Simulation summary

| compound | space group | system | theory | remark | result |
|---|---|---|---|---|---|
| monoclinic Hg3ZrSe2Cl6 | P21/c, No. 14 | - | r2SCAN and r2SCAN+rVV10 | - | max. polar LO freq. 333 cm^-1 |
| tetragonal Cs3MnH5 | I4/mcm, No. 140 | - | r2SCAN | - | mean onsite force constant of the cesium atoms 23 N/m; mean onsite force constant of the manganese atoms 150 N/m; mean onsite force constant of the hydrogen atoms 39 N/m |
| Sr4OF6 | P42/nmc | - | r2SCAN | - | rms vibrational amplitude of strontium along a single axis at T = 298 K 0.087 Å; rms vibrational amplitude of oxygen along a single axis at T = 298 K 0.094 Å; rms vibrational amplitude of fluorine along a single axis at T = 298 K 0.107 Å |
| tetragonal ZnGa2S4 | P-42m, No. 111 | 300 K | r2SCAN | - | lattice thermal conductivity along the a axis 17 W m-1 K-1; lattice thermal conductivity κl in the b direction 17 W m-1 K-1; c-axis phonon thermal conductivity kph 14 W m-1 K-1 |
| orthorhombic Li2Ga2GeS6 | Fdd2, No. 43 | - | r2SCAN | signs depend on the cell's orientation | bare electronic contribution to r51 -1.77 pm/V; bare electronic contribution to r33 0.44 pm/V; bare electronic contribution to r13 -1.67 pm/V; bare electronic contribution to r23 0.67 pm/V; bare electronic contribution to r42 0.71 pm/V |
| monoclinic Sr2ZnPN | P21/m, No. 11 | 600 K | r2SCAN | - | cubic-to-harmonic force ratio in percent at classical thermal displacements 27; percentage share of four-phonon interactions in the scattering of heat-conducting phonons 12; 100 × κC/(κP + κC) 9 |
| eulytine (Bi4Si3O12) | - | - | r2SCAN | - | heat capacity per unit mass at constant volume and 298 K 0.308 J/g·K |
| hexagonal WRu7 | P-6m2, No. 187 | 600 K | r2SCAN | metallic, and in good metals electrons carry most of the heat; by r2SCAN, their part is 51 W/(m K) at 300 K; the lattice part leaves out scattering by electrons, so may be too high | κL 9.3 W m-1 K-1; lattice thermal conductivity without isotope scattering 11 W m-1 K-1; κph with boundary scattering for 100 nm grains 7.6 W m-1 K-1; thermal diffusivity due to phonons 3.2 mm²/s; isochoric heat capacity Cv 2.95 MJ/(m³ K); Cv-weighted anharmonic phonon linewidth as % of frequency 0.56 |
| orthorhombic CrAsO4 | Imma, No. 74 | - | r2SCAN+U | - | heat capacity per unit mass at constant volume and 298 K 0.544 J/g·K |
| tetragonal La2ZnTi2O8 | P-4m2, No. 115 | - | r2SCAN | - | maximum thickness-shear-mode (TSM) coupling coefficient k² 0.3 %; highest transverse thin-film piezoelectric coefficient e31,f 0.23 C/m2; maximum energy harvesting figure of merit 0.24 GPa |
| trigonal MgZnNiF6 | P-31c, No. 163 | 600 K | r2SCAN+U | - | lattice thermal conductivity along the a axis within a single 100 nm grain 3.0 W m-1 K-1; grain-interior phonon thermal conductivity parallel to b at 100 nm grain size 3.0 W m-1 K-1; lattice contribution to the thermal conductivity along c within one grain of size 100 nm 2.6 W m-1 K-1 |
| CdZn4Se4S | Imm2 | electrons | r2SCAN+SOC | - | peak relaxation-time-normalized power factor at room temperature 1.4 ×10¹⁰ W/(m K² s); peak relaxation-time-normalized power factor at 600 K 4.0 ×10¹⁰ W/(m K² s); peak relaxation-time-normalized power factor at 900 K 7.1 ×10¹⁰ W/(m K² s) |
| orthorhombic Sr2SnSe3 | Immm, No. 71 | n-type carriers | r2SCAN+SOC | - | peak relaxation-time-normalized power factor at room temperature 23 ×10¹⁰ W/(m K² s); peak relaxation-time-normalized power factor at 600 K 62 ×10¹⁰ W/(m K² s); peak relaxation-time-normalized power factor at 900 K 97 ×10¹⁰ W/(m K² s) |
| monoclinic Li3Ba2NbN4 | C2/c, No. 15 | - | r2SCAN | - | volume 15 Å³ per atom |
| monoclinic CaMn3O(PO4)3 | P21/m, No. 11 | 600 K | r2SCAN+U | - | κ-weighted median phonon group velocity for transport along the least conductive direction 2.3 km s⁻¹; median lifetime of the phonons responsible for heat conduction along the hardest heat-flow direction 1.6 ps |
| AgAuSe | Cmcm | - | HSE06 | - | ion-clamped dielectric constant 7.99; optical refractive index 2.83; optical birefringence 0.093; below-bandgap Fresnel reflectance 0.228; electronic contribution to the polarizability 11.9 Å³ per formula unit |